Calculated properties

ordered Ga1.5Al0.5PN (Cmm2, No. 35); PET-OMAD-S (machine-learned potential); elastic Debye temperature θD 496.5 K
Sr5MgO6 (C2/m, No. 12), ε_biax = +1% in the (100) plane; rigid-ion Morse (force field); E_strained − E_unstrained 1.233 meV/atom; half-trace of the in-plane stress tensor (compression negative) 1.247 GPa
Rb2KTlI4 (P2/m, No. 10), under uniaxial strain of +1.2% in the [100] direction; DFT-r2SCAN; volume per atom 47.5 Å³ per atom
ZnIn2S2Se2 (C2, No. 5); DFT-HSE06; theoretical energy gap 2.15 eV
ordered Ga0.5Al0.5P0.5Sb0.5 (P-4m2, No. 115), P = 4.5 GPa; DFT-r2SCAN; (V − V0)/V0 -5.630 %
SrAg2Al3 (P6/mmm, No. 191); MS-PBEl; density of electronic states g(E) within roughly 0.4 eV on either side of the Fermi level 0.288 states/eV per atom
ordered Hg0.4Zn0.6S0.6Se0.4 (R3m, No. 160); PET-MAD-S 1.6 (machine-learned potential); ΔEf -0.62 eV atom⁻¹
Ca2H2O2ClBr (P3m1, No. 156), fixed Pb2H2O2ClBr cell; DFT-r2SCAN; εs 9.7
HgGePAs (I212121, No. 24); PET-OMAD-S (machine-learned potential); VRH shear modulus G 28.78 GPa; E_VRH 75.45 GPa; polycrystalline Poisson's ratio ν (Hill average) 0.311; isotropic aggregate VP 3.957 km/s; transverse sound velocity vt of the polycrystalline aggregate 2.073 km/s; elastic Debye temperature θD 241.0 K
Li2ZnBrCl3 (Cm, No. 8); DFT-PBEsol; ΔEf -1.52 eV atom⁻¹
ordered ZrTa0.5Nb0.5Ge (Immm, No. 71); DFT (LDA); volume per atom 17.8 Å³ per atom
Ra2AsI (R-3m, No. 166), under uniaxial strain of -1% in the [11-20] direction; DFT-r2SCAN; lowest zone-center optical phonon frequency (negative if imaginary) 49.33 cm⁻¹; direction-averaged optical dielectric constant 5.315; directionally averaged long-wavelength refractive index 2.305